Computed values

When an O atom (bonded to 4 Zn; 3.92 Å from the defect) at interstitial H (charge +1; as a hydroxyl; nearest metals Zn at 2.3 Å, Zn at 2.4 Å, In at 2.6 Å, In at 2.8 Å and In at 2.9 Å) in amorphous In-Zn-O with In:Zn = 1:3 is calculated with r²SCAN (remark: not checked against measurements; a learned potential made the glass; without the cell's charged background, about 0.2 eV higher per unit of positive charge; with the core hole its sign may differ), the initial-state O 1s core-level binding energy shift relative to the O average in the defect-free film is 0.25 eV and the initial-state O 1s core-level binding energy shift relative to the same atom in the defect-free structure is 0.02 eV.
When an O atom (bonded to 3 Ga; 2.59 Å from the defect) at interstitial H (charge -1; as H on metal; nearest metals Ga at 1.6 Å, Ga at 2.6 Å, Ga at 2.7 Å, Ga at 2.8 Å and Zn at 2.9 Å) in amorphous Ga-Zn-O with Ga:Zn = 5:1 is calculated with r²SCAN (remark: not checked against measurements; a learned potential made the glass; usually not the lowest form at this charge; without the cell's charged background, about 0.2 eV higher per unit of positive charge; with the core hole its sign may differ), the initial-state O 1s core-level binding energy shift relative to the O average in the defect-free film is 0.26 eV and the initial-state O 1s core-level binding energy shift relative to the same atom in the defect-free structure is -0.11 eV.
When an O atom (bonded to 2 In, 1 Ga and 1 Zn; 2.79 Å from the defect) at two interstitial H from a split H2 (charge 0; as one H on metal and a hydroxyl; the metals nearest to either H are Zn at 1.6 Å, Ga at 2.4 Å, Zn at 2.5 Å, Ga at 2.6 Å and Zn at 2.7 Å) in low-density a-InGaZnO4 model with ρ = 5.53 g·cm⁻³ is calculated with r²SCAN (remark: not checked against measurements; a learned potential made the glass; with the core hole its sign may differ), the initial-state O 1s core-level binding energy shift relative to the O average in the defect-free film is 0.02 eV and the initial-state O 1s core-level binding energy shift relative to the same atom in the defect-free structure is -0.49 eV.
We ran r²SCAN on an O atom (bonded to 1 Ga and 3 Zn; 3.20 Å from the defect) at interstitial H (charge -1; as a hydroxyl; nearest metals Zn at 2.5 Å, Zn at 2.6 Å, Zn at 2.7 Å, Zn at 2.8 Å and Zn at 2.9 Å) in amorphous Ga-Zn-O with Ga:Zn = 1:5 (remark: not checked against measurements; a learned potential made the glass; metals trap two of the electrons, and in HSE06 such forms are almost never as stable as charge +1; includes a lasting rearrangement of the glass; without the cell's charged background, about 0.2 eV higher per unit of positive charge; with the core hole its sign may differ) and found that its initial-state O 1s core-level binding energy shift relative to the O average in the defect-free film is 0.82 eV and its initial-state O 1s core-level binding energy shift relative to the same atom in the defect-free structure is 0.70 eV.
We ran r²SCAN on an O atom (bonded to 2 Ga and 2 Zn; to 1 Ga and 3 Zn without the defect; 1.65 Å from the defect) at an O vacancy with one H 3.9 Å away (charge -1; as H on metal; the missing O was bonded to 1 Ga and 3 Zn; the metals nearest to the vacant site are Ga at 1.6 Å, Zn at 1.6 Å, Ga at 2.0 Å, Ga at 3.2 Å and Ga at 3.3 Å) in amorphous phase of In-Ga-Zn-O with 1:3:2 cation stoichiometry (remark: not checked against measurements; a learned potential made the glass; it may ionize in a larger cell; metals trap two of the electrons, and in HSE06 such forms are almost never as stable as charge +1; without the cell's charged background, about 0.2 eV higher per unit of positive charge; with the core hole its sign may differ) and found that its initial-state O 1s core-level binding energy shift relative to the O average in the defect-free film is -0.58 eV and its initial-state O 1s core-level binding energy shift relative to the same atom in the defect-free structure is -0.10 eV.
We ran r²SCAN on an O atom (bonded to 1 Ga and 2 Zn; to 1 Ga and 3 Zn without the defect; 2.91 Å from the defect) at an O vacancy (charge +2; the missing O was bonded to 1 Ga and 3 Zn; nearest metals Zn at 2.1 Å, Zn at 2.3 Å, Zn at 2.5 Å, Ga at 3.1 Å and Zn at 3.3 Å) in amorphous Ga-Zn-O with Ga:Zn = 1:2 (remark: not checked against measurements; a learned potential made the glass; includes a lasting rearrangement of the glass; without the cell's charged background, about 0.2 eV higher per unit of positive charge; with the core hole its sign may differ) and found that its initial-state O 1s core-level binding energy shift relative to the O average in the defect-free film is -0.35 eV and its initial-state O 1s core-level binding energy shift relative to the same atom in the defect-free structure is 0.31 eV.
When an O atom (neighbours In at 2.12 Å (which has 5 O), In at 2.18 Å (5 O), In at 2.19 Å (5 O), In at 2.23 Å (6 O); 2.71 Å from the defect) at an O vacancy (charge +2; the missing O was bonded to 2 In, 1 Ga and 1 Zn; nearest metals In at 2.3 Å, In at 2.5 Å, Ga at 2.5 Å, Zn at 2.5 Å and In at 3.3 Å) in amorphous In-Ga-Zn oxide (In:Ga:Zn = 1:2:1) is calculated with r²SCAN (remark: not checked against measurements; a learned potential made the glass; without the cell's charged background, about 0.2 eV higher per unit of positive charge; with the core hole its sign may differ), the initial-state O 1s core-level binding energy shift relative to the O average in the defect-free film is 0.76 eV and the initial-state O 1s core-level binding energy shift relative to the same atom in the defect-free structure is 0.75 eV.
We ran r²SCAN on an O atom (bonded to 3 Ga; 3.24 Å from the defect) at an O vacancy with two H 4.0 and 5.8 Å away (charge +2; as one H on metal and a hydroxyl; the missing O was bonded to 3 Ga; the metals nearest to the vacant site are Ga at 2.1 Å, Ga at 2.2 Å, Ga at 2.6 Å, Ga at 2.8 Å and Ga at 3.0 Å) in amorphous In-Ga oxide (In:Ga = 1:5) (remark: not checked against measurements; a learned potential made the glass; includes a lasting rearrangement of the glass; without the cell's charged background, about 0.2 eV higher per unit of positive charge; with the core hole its sign may differ) and found that its initial-state O 1s core-level binding energy shift relative to the O average in the defect-free film is -0.14 eV and its initial-state O 1s core-level binding energy shift relative to the same atom in the defect-free structure is -0.17 eV.
We ran r²SCAN on an O atom (bonded to 2 In and 1 Ga; 2.51 Å from the defect) at an O vacancy (charge +2; the missing O was bonded to 2 In and 1 Zn; nearest metals Zn at 1.9 Å, In at 1.9 Å, In at 2.3 Å, In at 3.1 Å and In at 3.2 Å) in amorphous phase of In-Ga-Zn-O with 4:1:1 cation stoichiometry (remark: not checked against measurements; a learned potential made the glass; without the cell's charged background, about 0.2 eV higher per unit of positive charge; with the core hole its sign may differ) and found that its initial-state O 1s core-level binding energy shift relative to the O average in the defect-free film is 0.00 eV and its initial-state O 1s core-level binding energy shift relative to the same atom in the defect-free structure is 0.17 eV.
When an O atom (bonded to 2 Ga and 1 Zn; to 2 Ga without the defect; 3.09 Å from the defect) at an O vacancy holding one H (charge -1; as H on metal; the missing O was bonded to 3 Ga; nearest metals Ga at 1.5 Å, Ga at 2.0 Å, Zn at 2.7 Å, Ga at 2.8 Å and Zn at 3.4 Å) in amorphous Ga-Zn oxide (Ga:Zn = 2:1) is calculated with r²SCAN (remark: not checked against measurements; a learned potential made the glass; metals trap two of the electrons; without the cell's charged background, about 0.2 eV higher per unit of positive charge; with the core hole its sign may differ), the initial-state O 1s core-level binding energy shift relative to the O average in the defect-free film is -0.32 eV and the initial-state O 1s core-level binding energy shift relative to the same atom in the defect-free structure is 0.05 eV.
When an O atom (bonded to 4 Zn; 3.55 Å from the defect) at interstitial H (charge +1; as a hydroxyl; nearest metals Zn at 2.3 Å, Zn at 2.4 Å, Zn at 2.5 Å, Zn at 2.6 Å and Zn at 3.1 Å) in amorphous In-Zn-O with In:Zn = 1:5 is calculated with r²SCAN (remark: not checked against measurements; a learned potential made the glass; without the cell's charged background, about 0.2 eV higher per unit of positive charge; with the core hole its sign may differ), the initial-state O 1s core-level binding energy shift relative to the O average in the defect-free film is 0.10 eV and the initial-state O 1s core-level binding energy shift relative to the same atom in the defect-free structure is -0.02 eV.
We ran r²SCAN on an O atom (bonded to 1 In and 2 Ga; 3.55 Å from the defect) at interstitial H (charge -1; as H on metal; nearest metals Ga at 1.6 Å, Ga at 1.6 Å, Ga at 2.5 Å, Ga at 3.1 Å and Ga at 3.3 Å) in amorphous In-Ga-Zn oxide (In:Ga:Zn = 1:4:1) (remark: not checked against measurements; a learned potential made the glass; usually not the lowest form at this charge; includes a lasting rearrangement of the glass; without the cell's charged background, about 0.2 eV higher per unit of positive charge; with the core hole its sign may differ) and found that its initial-state O 1s core-level binding energy shift relative to the O average in the defect-free film is -0.21 eV and its initial-state O 1s core-level binding energy shift relative to the same atom in the defect-free structure is -0.05 eV.
We ran r²SCAN on an O atom (bonded to 4 In; 3.67 Å from the defect) at interstitial H (charge -1; as a hydroxyl; nearest metals In at 2.4 Å, In at 2.7 Å, In at 2.8 Å, In at 2.8 Å and Zn at 3.2 Å) in amorphous In-Zn-O with In:Zn = 5:1 (remark: not checked against measurements; a learned potential made the glass; it may ionize in a larger cell; metals trap two of the electrons, and in HSE06 such forms are almost never as stable as charge +1; includes a lasting rearrangement of the glass; without the cell's charged background, about 0.2 eV higher per unit of positive charge; with the core hole its sign may differ) and found that its initial-state O 1s core-level binding energy shift relative to the O average in the defect-free film is 0.27 eV and its initial-state O 1s core-level binding energy shift relative to the same atom in the defect-free structure is 0.16 eV.
When an O atom (bonded to 1 In and 2 Ga; 3.66 Å from the defect) at interstitial H (charge +1; as a hydroxyl; nearest metals Zn at 2.4 Å, Zn at 2.4 Å, In at 2.6 Å, Ga at 2.7 Å and In at 2.9 Å) in amorphous In-Ga-Zn oxide (In:Ga:Zn = 5:1:6) is calculated with r²SCAN (remark: not checked against measurements; a learned potential made the glass; without the cell's charged background, about 0.2 eV higher per unit of positive charge; with the core hole its sign may differ), the initial-state O 1s core-level binding energy shift relative to the O average in the defect-free film is 0.48 eV and the initial-state O 1s core-level binding energy shift relative to the same atom in the defect-free structure is -0.40 eV.
When an O atom (bonded to 2 In and 1 Ga; 2.98 Å from the defect) at an O vacancy (charge 0; the missing O was bonded to 2 In and 2 Ga; nearest metals Ga at 1.5 Å, Ga at 1.7 Å, In at 2.5 Å, In at 2.7 Å and In at 3.6 Å) in amorphous In-Ga-O with In:Ga = 3:1 is calculated with r²SCAN (remark: not checked against measurements; a learned potential made the glass; with the core hole its sign may differ), the initial-state O 1s core-level binding energy shift relative to the O average in the defect-free film is -0.43 eV and the initial-state O 1s core-level binding energy shift relative to the same atom in the defect-free structure is -0.18 eV.
When an O atom (bonded to 2 In and 1 Ga; to 3 In and 1 Ga without the defect; 3.96 Å from the defect) at an O vacancy holding one H (charge -1; as H on metal; the missing O was bonded to 1 In and 2 Ga; nearest metals Ga at 1.5 Å, In at 1.6 Å, Ga at 2.3 Å, Ga at 3.3 Å and In at 3.4 Å) in amorphous In-Ga-O with In:Ga = 1:2 is calculated with r²SCAN (remark: not checked against measurements; a learned potential made the glass; metals trap two of the electrons, and in HSE06 such forms are almost never as stable as charge +1; without the cell's charged background, about 0.2 eV higher per unit of positive charge; with the core hole its sign may differ), the initial-state O 1s core-level binding energy shift relative to the O average in the defect-free film is 0.21 eV and the initial-state O 1s core-level binding energy shift relative to the same atom in the defect-free structure is -0.43 eV.
We ran r²SCAN on an O atom (bonded to 1 In, 1 Ga and 1 Zn; 3.92 Å from the defect) at an O vacancy with one H 4.4 Å away (charge -1; as H on metal; the missing O was bonded to 3 In; the metals nearest to the vacant site are In at 1.5 Å, In at 2.2 Å, Ga at 2.5 Å, In at 2.7 Å and In at 3.5 Å) in amorphous phase of In-Ga-Zn-O with 3:1:2 cation stoichiometry (remark: not checked against measurements; a learned potential made the glass; it may ionize in a larger cell; metals trap two of the electrons, and in HSE06 such forms are almost never as stable as charge +1; includes a lasting rearrangement of the glass; without the cell's charged background, about 0.2 eV higher per unit of positive charge; with the core hole its sign may differ) and found that its initial-state O 1s core-level binding energy shift relative to the O average in the defect-free film is 0.00 eV and its initial-state O 1s core-level binding energy shift relative to the same atom in the defect-free structure is -0.08 eV.
When an O atom (bonded to 2 In and 2 Ga; 2.93 Å from the defect) at interstitial H (charge -1; as H on metal; nearest metals Ga at 1.5 Å, In at 2.3 Å, Ga at 3.4 Å, Ga at 3.7 Å and Zn at 3.8 Å) in amorphous phase of In-Ga-Zn-O with 3:2:1 cation stoichiometry is calculated with r²SCAN (remark: not checked against measurements; a learned potential made the glass; usually not the lowest form at this charge; includes a lasting rearrangement of the glass; without the cell's charged background, about 0.2 eV higher per unit of positive charge; with the core hole its sign may differ), the initial-state O 1s core-level binding energy shift relative to the O average in the defect-free film is 0.53 eV and the initial-state O 1s core-level binding energy shift relative to the same atom in the defect-free structure is 0.19 eV.
We ran r²SCAN on an O atom (bonded to 2 In and 2 Ga; 2.84 Å from the defect) at interstitial H (charge +1; as a hydroxyl; nearest metals Ga at 2.4 Å, Ga at 2.5 Å, In at 2.7 Å, Ga at 2.9 Å and Ga at 3.0 Å) in amorphous phase of In-Ga-Zn-O with 2:3:1 cation stoichiometry (remark: not checked against measurements; a learned potential made the glass; without the cell's charged background, about 0.2 eV higher per unit of positive charge; with the core hole its sign may differ) and found that its initial-state O 1s core-level binding energy shift relative to the O average in the defect-free film is 0.70 eV and its initial-state O 1s core-level binding energy shift relative to the same atom in the defect-free structure is 0.01 eV.
When an O atom (bonded to 1 In, 1 Ga and 2 Zn; 3.20 Å from the defect) at interstitial H (charge -1; as H on metal; nearest metals Zn at 1.6 Å, In at 2.2 Å, Zn at 2.6 Å, Ga at 2.7 Å and Ga at 3.1 Å) in amorphous phase of In-Ga-Zn-O with 1:3:6 cation stoichiometry is calculated with r²SCAN (remark: not checked against measurements; a learned potential made the glass; usually not the lowest form at this charge; includes a lasting rearrangement of the glass; without the cell's charged background, about 0.2 eV higher per unit of positive charge; with the core hole its sign may differ), the initial-state O 1s core-level binding energy shift relative to the O average in the defect-free film is 0.21 eV and the initial-state O 1s core-level binding energy shift relative to the same atom in the defect-free structure is 0.00 eV.
When an O atom (bonded to 3 In and 1 Ga; 3.99 Å from the defect) at an O vacancy with one H 3.3 Å away (charge -1; as H on metal; the missing O was bonded to 2 Ga and 1 Zn; the metals nearest to the vacant site are Ga at 1.6 Å, In at 2.0 Å, Ga at 2.2 Å, Zn at 3.3 Å and In at 3.7 Å) in amorphous phase of In-Ga-Zn-O with 10:1:1 cation stoichiometry is calculated with r²SCAN (remark: not checked against measurements; a learned potential made the glass; it may ionize in a larger cell; metals trap two of the electrons, and in HSE06 such forms are almost never as stable as charge +1; includes a lasting rearrangement of the glass; without the cell's charged background, about 0.2 eV higher per unit of positive charge; with the core hole its sign may differ), the initial-state O 1s core-level binding energy shift relative to the O average in the defect-free film is 0.55 eV and the initial-state O 1s core-level binding energy shift relative to the same atom in the defect-free structure is 0.42 eV.
We ran r²SCAN on an O atom (bonded to 3 Ga; 3.03 Å from the defect) at an O vacancy (charge 0; the missing O was bonded to 3 Ga; nearest metals Ga at 1.5 Å, Ga at 1.6 Å, Ga at 2.4 Å, In at 3.4 Å and Ga at 3.4 Å) in amorphous In-Ga-O with In:Ga = 1:1 (remark: not checked against measurements; a learned potential made the glass; with the core hole its sign may differ) and found that its initial-state O 1s core-level binding energy shift relative to the O average in the defect-free film is -0.36 eV and its initial-state O 1s core-level binding energy shift relative to the same atom in the defect-free structure is -0.11 eV.
When an O atom (bonded to 4 In; 3.55 Å from the defect) at an O vacancy holding two H (charge +2; as one H on metal and a hydroxyl; the missing O was bonded to 4 In; nearest metals In at 2.1 Å, In at 2.1 Å, In at 2.4 Å, In at 2.6 Å and In at 3.5 Å) in glassy In2O3 is calculated with r²SCAN (remark: not checked against measurements; a learned potential made the glass; without the cell's charged background, about 0.2 eV higher per unit of positive charge; with the core hole its sign may differ), the initial-state O 1s core-level binding energy shift relative to the O average in the defect-free film is 0.54 eV and the initial-state O 1s core-level binding energy shift relative to the same atom in the defect-free structure is 0.29 eV.
When an O atom (bonded to 1 In and 2 Ga; 3.31 Å from the defect) at interstitial H (charge -1; as a hydroxyl; nearest metals Ga at 2.5 Å, In at 2.6 Å, In at 2.6 Å, Ga at 2.6 Å and In at 3.1 Å) in amorphous phase of In-Ga-Zn-O with 3:1:1 cation stoichiometry is calculated with r²SCAN (remark: not checked against measurements; a learned potential made the glass; metals trap two of the electrons, and in HSE06 such forms are almost never as stable as charge +1; without the cell's charged background, about 0.2 eV higher per unit of positive charge; with the core hole its sign may differ), the initial-state O 1s core-level binding energy shift relative to the O average in the defect-free film is -0.09 eV and the initial-state O 1s core-level binding energy shift relative to the same atom in the defect-free structure is 0.46 eV.